First-principles data

rev-vdW-DF2//r2SCAN+rVV10 predicts that the etch step (*Si)2(*SiBr)SiBr + HF(g) → (*Si)2SiBrF + *SiHBr (HF breaking the Si-Si dimer bond) on Si(100)-(2×1), with one Br on each dimer atom (1.18 nm² cell) (remark: not checked against measurements) has an adsorption energy before reaction (negative if bound) of -0.18 eV and a reaction energy (from the separated reactants to the product) of -0.16 eV.
rev-vdW-DF2//r2SCAN+rVV10 predicts that the reaction N2H4 → NHNH2* + H* (dissociative adsorption) on pristine α-quartz SiO<sub>2</sub>(0001) reconstructed to close the surface with siloxane bridges (1.44 nm² cell) (remark: not checked against measurements) has an adsorption energy before reaction (negative if bound) of -0.37 eV and a reaction energy (from the separated reactants to the product, at the best site found) of -0.30 eV.
rev-vdW-DF2//r2SCAN+rVV10 predicts that the reaction Ga-N-H* + SiH2I2 → Ga-N-SiH2I* + HI (next cycle's ligand exchange; following N-H* + GaMe3 → N-GaMe2* + CH4 and then N-GaMe2* + NH3 → N-GaMe(NH2)* + CH4 and then N-GaMe(NH2)* + NH3 → N-Ga(NH2)2* + CH4; the grafted Ga is bonded to one N and one NH2 of the surface) on β-Si<sub>3</sub>N<sub>4</sub>(0001) (NH<sub>2</sub>: 6.0/nm², NH: 6.0/nm²) (1.50 nm² cell) (remark: not checked against measurements) has an adsorption energy before reaction (negative if bound) of -1.56 eV, a reaction energy (from the separated reactants to the separated products) of -0.15 eV, a reaction energy (from the separated reactants to the separated products, at the best site found) of -0.31 eV, a reaction energy (from the separated reactants to the adsorbed products, before desorption) of -1.52 eV and a desorption energy of the gaseous product of 1.37 eV.
RPBE//r2SCAN+rVV10 gives the reaction Ti(NMe2)4 → Ti(NMe2)3* + NMe2* (dissociative adsorption) on InP(110) surface, no adsorbates or surface termination groups (1.47 nm² cell) (remark: not checked against measurements) an adsorption energy before reaction (negative if bound) of 0.91 eV, a reaction energy (from the separated reactants to the product) of 0.94 eV and a reaction energy (from the separated reactants to the product, at the best site found) of 1.16 eV.